DFT results

Sc$_2$Zr$_3$N$_4$ (P$\bar{3}$m1, No. 164) was studied in r2SCAN meta-GGA, where its elongation of the equilibrium shape equals 1.06, its flatness of the equilibrium shape equals 1, its share of the equilibrium shape on its main form of face equals 92 %, its mean surface energy of the equilibrium shape equals 1.48 J/m², its formation energy of a 5 nm particle equals -1.677 eV per atom and its sphericity of the equilibrium shape equals 0.82. Hg4Zr11N10 (C2/m) was studied in r2SCAN meta-GGA (remark: with most of the surface rearranged), where its elongation of the equilibrium shape equals 1.08, its flatness of the equilibrium shape equals 4.59, its share of the equilibrium shape on its main form of face equals 72 %, its mean surface energy of the equilibrium shape equals 0.76 J/m², its formation energy of a 5 nm particle equals -1.432 eV per atom and its sphericity of the equilibrium shape equals 0.61. Y13N15 (P4/nmm) was studied in r2SCAN meta-GGA, where its elongation of the equilibrium shape equals 1 and its share of the equilibrium shape on its main form of face equals 98 %. Within r2SCAN meta-GGA, Sc6GeS5 (C2/m) is found to have an elongation of the equilibrium shape of 1, a flatness of the equilibrium shape of 1, a mean surface energy of the equilibrium shape of 0.67 J/m², a formation energy of a 5 nm particle of -1.824 eV per atom and a sphericity of the equilibrium shape of 0.81.